GGA-PBEsol predicts that ScTaO4 (Cmmm) (+1.6% biaxial strain in the (001) plane) has a longest Sc–neighbour distance in the first coordination sphere of 2.185 angstrom and a strain perpendicular to the (001) plane of -0.877 %. GGA-PBEsol gives SrSc$_{2}$HfO$_{6}$ (Imm2, #44) (pressurized to 4 GPa) a longest Sc–neighbour distance in the first coordination sphere of 2.240 angstrom and a volumetric change of -2.598 %. GGA-PBEsol gives ScAlO3 (C2/m) (-0.8% biaxial strain in the (001) plane) a longest Sc–neighbour distance in the first coordination sphere of 2.162 angstrom and a strain perpendicular to the (001) plane of 0.503 %. r²SCAN gives In$_{2}$ScAlN$_{4}$ (Cm, #8) (ε_[100] = +1%, uniaxial) a longest Sc–neighbour distance in the first coordination sphere of 2.167 angstrom and a mean transverse strain ε$_{trans}$ of -0.305 %. GGA-PBE predicts that BaScInSi$_{2}$ (Cmmm, #65) (-2.4% (001) biaxial strain) has a longest Sc–neighbour distance in the first coordination sphere of 2.898 angstrom and a strain perpendicular to the (001) plane of 3.186 %. GGA-PBEsol gives LuLa$_{4}$Sc$_{3}$Si$_{4}$ (C2/m, #12) (ε_[001] = +0.5%, uniaxial) a longest Sc–neighbour distance in the first coordination sphere of 3.065 angstrom and a mean transverse strain ε$_{trans}$ of -0.092 %. GGA-PBE predicts that Sc$_{3}$Ga$_{2}$AlN$_{6}$ (Cm, #8) (+0.8% (100) biaxial strain) has a longest Sc–neighbour distance in the first coordination sphere of 2.138 angstrom and a strain perpendicular to the (100) plane of -0.582 %. GGA-PBEsol predicts that YSc$_{2}$AlN$_{4}$ (P2/m, #10) (ε_[010] = -3%, uniaxial) has a longest Sc–neighbour distance in the first coordination sphere of 2.305 angstrom and a mean transverse strain ε$_{trans}$ of 0.773 %. GGA-PBEsol gives ScInN$_{2}$ (C2/m, #12) (+1% (001) biaxial strain) a longest Sc–neighbour distance in the first coordination sphere of 2.299 angstrom and a strain perpendicular to the (001) plane of -0.766 %. GGA-PBE predicts that Sc$_{5}$AlN$_{6}$ (C2/m, #12) (+1.6% (001) biaxial strain) has a longest Sc–neighbour distance in the first coordination sphere of 2.297 angstrom and a strain perpendicular to the (001) plane of -1.027 %. GGA-PBEsol predicts that ScCoSi (Pnma) has a longest Sc–neighbour distance in the first coordination sphere of 3.285 angstrom. GGA-PBE predicts that YScSb$_{4}$ (Amm2, #38) (-3.6% (100) biaxial strain) has a longest Sc–neighbour distance in the first coordination sphere of 3.242 angstrom.